Calculated properties

Task: estimate the vdW-DF-C09 result for OsO2 (P42/mnm).
Answer: average DOS within approximately ±0.4 eV of the Fermi level 0.544 states/eV per atom

Q: What does LDA give for fcc copper?
A: The average DOS within approximately ±0.4 eV of the Fermi level is 0.304 states/eV per atom, the direction-averaged ω_p is 9.275 eV and the orientation-averaged ρλ product is 6.554 10⁻¹⁶ Ω m².
Measurements on Cu (Fm-3m) find a plasma energy of 8.4 eV (300 K, infrared Drude fit).

Q: What does PBEsol give for a V_Ta^× center in ordered Ta0.5Nb0.5Co2 (F-43m) (calculated in a cell of 24 atoms)?
A: The average DOS within approximately ±0.4 eV of the Fermi level is 1.468 states/eV per atom, the spin polarisation of the electronic states near the Fermi level is -7.59 % and the largest single-site spin moment (m_max) is 0.347 Bohr magnetons.

Task: estimate the PBEsol result for Pt2Bi3Sb (R-3).
Answer: average DOS within approximately ±0.4 eV of the Fermi level 0.326 states/eV per atom

Q: What does WC give for Cr3Si (Pm-3n)?
A: The average DOS within approximately ±0.4 eV of the Fermi level is 0.687 states/eV per atom.

Q: What does r2SCAN give for AgCuIn4 (I422)?
A: The average DOS within approximately ±0.4 eV of the Fermi level is 0.336 states/eV per atom.

Q: What does PBEsol give for a Ga_Ge center (next to 1 Mo, 5 Si and 4 W) in WMoGe2Si2 (P4mm) (x_Ga = 6.25%)?
A: The average DOS within approximately ±0.4 eV of the Fermi level is 0.197 states/eV per atom.

Q: What does PBEsol give for an Y_Sr center in distrontium cuprate (Immm) (x_Y = 25%) (remark: doubtful)?
A: The average DOS within approximately ±0.4 eV of the Fermi level is 0.241 states/eV per atom.

Task: estimate the optB86b-vdW result for WNbS2Se2 (P3m1).
Answer: average DOS within approximately ±0.4 eV of the Fermi level 0.386 states/eV per atom

Q: What does PW91 give for Zr5Ge3 (P63/mcm)?
A: The average DOS within approximately ±0.4 eV of the Fermi level is 0.560 states/eV per atom.

Q: What does PBE give for a Sb_Ge center in PbGe (F-43m) (substituted fraction x = 1/16)?
A: The average DOS within approximately ±0.4 eV of the Fermi level is 0.182 states/eV per atom.

Task: estimate the PW91 result for Ag3Zn7 (P3m1).
Answer: average DOS within approximately ±0.4 eV of the Fermi level 0.251 states/eV per atom

Q: What does PBEsol give for a neutral Ta vacancy in C15 TaV2 (Fd-3m) (24-atom cell)?
A: The average DOS within approximately ±0.4 eV of the Fermi level is 1.205 states/eV per atom.

Q: What does r2SCAN give for 6R-TaS2 (R3m)?
A: The average DOS within approximately ±0.4 eV of the Fermi level is 0.497 states/eV per atom.

Task: estimate the TPSS result for C15 CsBi2 (remark: doubtful).
Answer: average DOS within approximately ±0.4 eV of the Fermi level 0.352 states/eV per atom

Task: estimate the PBE result for LiIrAl2 (Fm-3m).
Answer: average DOS within approximately ±0.4 eV of the Fermi level 0.377 states/eV per atom

Task: estimate the r2SCAN result for a N_C^× center in Na5C3N6 (Im-3m) (calculated in a cell of 28 atoms) (remark: doubtful: the average over energy may be far from the value at the Fermi level itself, and can even change the other way).
Answer: average DOS within approximately ±0.4 eV of the Fermi level 0.211 states/eV per atom

Task: estimate the vdW-DF-C09 result for Ta substituting for W in NbWSe2Te2 (P-6m2) (1 in 4) (remark: doubtful).
Answer: average DOS within approximately ±0.4 eV of the Fermi level 0.545 states/eV per atom

Task: estimate the r2SCAN result for PtSeTe (Cm).
Answer: average DOS within approximately ±0.4 eV of the Fermi level 0.324 states/eV per atom

Task: estimate the PBE result for a Mo_Zr^× center (site 1 of 2) in Zr4MoC5 (R-3m) (calculated in a cell of 30 atoms).
Answer: average DOS within approximately ±0.4 eV of the Fermi level 0.292 states/eV per atom

Task: estimate the LDA result for a Ti_Zr center in Hf2ZrN2 (R-3m) (x_Ti = 25%).
Answer: average DOS within approximately ±0.4 eV of the Fermi level 0.468 states/eV per atom

Q: What does WC give for a W_Mo center (7-fold site) in TiMoP (Pmn21) (x_W = 25%)?
A: The average DOS within approximately ±0.4 eV of the Fermi level is 0.568 states/eV per atom.

Task: estimate the GFN1-xTB (tight binding) result for a B_Si center (next to 1 C) in Si7C (P-43m) (substituted fraction x = 1/28).
Answer: average DOS within approximately ±0.4 eV of the Fermi level 0.281 states/eV per atom

Q: What does PBEsol give for L12 PtNi3 (Pm-3m)?
A: The average DOS within approximately ±0.4 eV of the Fermi level is 1.494 states/eV per atom, the spin polarisation of the electronic states near the Fermi level is -51.06 %, the G_H is 101.6 GPa, the E_VRH is 266.4 GPa, the elastic modulus C11 is 317.9 GPa and the elastic modulus C12 is 193.1 GPa.